Calculated properties

Calculations on GeSiTi2 (Pmmm, no. 47) with DFT (PBEsol) yield a density of states within about 0.2 eV of the Fermi level of 0.581 states/eV per atom and a mean Fermi velocity of 3.837 10⁵ m/s.
Calculations on AgW (Cmme, no. 67) with DFT (PBEsol) yield a lattice constant a of 3.145 Å, a lattice constant b of 4.430 Å, a lattice constant c of 9.274 Å, a density of 14.99 g/cm³ and a mean distance to the nearest neighbour of 2.706 Å.
Calculations on CrMoN4W2 (P-3m1, no. 164) (+1.5% uniaxial strain along [11-20]) with DFT (LDA) (remark: doubtful) yield a density of states within about 0.2 eV of the Fermi level of 0.451 states/eV per atom, an energy relative to the unstrained cell of 3.857 meV/atom and a uniaxial stress, positive in tension of 8.557 GPa.
With DFT (PBEsol), we obtain for Co6Mn (P-3m1) a computed band gap of 0.00 eV.
With DFT (PBEsol), we obtain for AgAuCl2 (R-3m, no. 166) a volume of 20.1 Å³/atom.
With SevenNet-0 (machine-learned potential), we obtain for AlCrFeZn (P4mm, no. 99) (remark: without LO-TO splitting) a top optical phonon of 276 cm-1.
With PET-MAD-S 1.6 (machine-learned potential), we obtain for HfZrTi2Si8 (Cm) (at 8 GPa) a volume of 14.4 Å³/atom.
With MACE-MPA-0 (machine-learned potential), we obtain for Al2AsGa2P3 (R3m, no. 160) a shear modulus (Hill average) of 42.17 GPa, a Young's modulus (Hill average) of 108.7 GPa, an elastic constant C11 of 152.1 GPa, an elastic constant C12 of 58.88 GPa, an elastic constant C13 of 47.94 GPa and an elastic constant C33 of 158.2 GPa.
With DFT (PBEsol), we obtain for NiGe2 (Cmce) a volume of 14.7 Å³/atom.
Calculations on NbO6ScV (P-1, no. 2) with PBE+U yield a largest spin moment on one atom of 1.030 μB.
Calculations on BaO (P4/nmm, no. 129) with PBE+D3(BJ) yield a density of 6.262 g/cm³. As measured, BaO (rock salt, Fm-3m) has a density of 5.992 g/cm³ (298 K, X-ray density).
With PET-OMAD-S (machine-learned potential), we obtain for WSbBi (Pmn21) (remark: doubtful: it relaxed to a cell whose proportions differ from the given one's by over 8%) a lowest optical phonon at the zone centre (negative if imaginary) of 48.05 cm⁻¹.
With HSE06@PBE, we obtain for KMgAs (P4/nmm) (+3% biaxial strain in the (100) plane, other dimensions held) a computed smallest direct gap of 1.483 eV.
With DFT (PBE), we obtain for AlBa2O6Sb (P4/mmm, no. 123) a bulk modulus of 135 GPa.
Calculations on Al4As3Ga2Sb3 (Cm, no. 8) (+1.5% biaxial strain in the (100) plane) with PBE+D3(BJ) yield a computed smallest direct gap of 0.390 eV.
With DFT (PBE), we obtain for gamma-AlTi a lowest optical phonon at the zone centre (negative if imaginary) of 262.3 cm⁻¹.